formula, space group, system, functional, remark, result
amorphous MgAl2O4, -, "Cr on Mg's site, mean over sites", DFT-HSE06, this method missed its lab check; a learned potential made the glass, "vertical level position in the gap measured from EV, charge change 0 to +1 0.96 eV; vertical charge transition level below the CBM, charge 0 to +1 4.21 eV; vertical level position in the gap measured from EV, charge change -1 to 0 3.43 eV; vertical charge transition level below the CBM, charge -1 to 0 1.75 eV"
CsIOF4, Pnma, -, DFT-r2SCAN, -, b-axis RMS displacement of I at 298 K 0.161 angstrom
MnNb3O6, C2/m, -, r2SCAN+SOC, -, magnetic anisotropy constant K 0.065 MJ/m³; anisotropy energy E_ani 0.048 meV per magnetic atom
tetragonal Bi2O2Se(103) on an orthorhombic RbO(001) substrate, -, -, r2SCAN+rVV10, -, interface dipole (ID) 2.70 eV
sodium vanadium hydride Na6VH8, Fm-3m, -, r2SCAN+SOC, -, magnetic anisotropy constant K -0.0052 MJ/m³; anisotropy energy E_ani -0.0065 meV per magnetic atom
Fe2Pd5Au2 intermetallic, C2/m, -, r2SCAN+SOC, -, μ_orb of Fe (spins ∥ b) 0.053 μ_B; iron orbital moment m_orb for the [1 0 −0.87] spin direction 0.054 μ_B
Ir2AuIn4 intermetallic, R-3m, -, DFT-r2SCAN, -, magnitude of CQ(Au) 602 MHz; highest-frequency Au NQR line 301 MHz
double perovskite OsInCa2O6, -, 189Os Mössbauer effect, DFT-r2SCAN, -, nuclear quadrupole coupling constant of osmium -1.76 mm/s; Vzz(Os) -2.46 ×10²¹ V/m²
orthorhombic zinc monoantimonide, Pbca, nitrogen substituting for antimony, DFT-HSE06, -, (0/2-) CTL above the VBM 0.29 eV; (0/2-) CTL below the CBM 0.33 eV
copper scandium selenide CuSc5Se8, F-43m, -, DFT-r2SCAN, -, polaronic electron mass 0.87 m₀
magnesium mercury tin phosphide MgHgSn2P4, I-4, -, r2SCAN+rVV10 and r2SCAN, -, hole effective mass including the polaron correction 0.55 m₀
Ba6CuAg intermetallic, P-31c, -, DFT-r2SCAN, -, "plasma frequency 1.11 eV; vF,rms 1.93 ×10⁵ m/s; resistivity–mean free path product (ρλ) 83.9 ×10⁻¹⁶ Ω m²; lowest Drude plasma frequency 1.01 eV; largest intraband plasma frequency 1.16 eV; ρλ product along the best axis 80.4 ×10⁻¹⁶ Ω m²"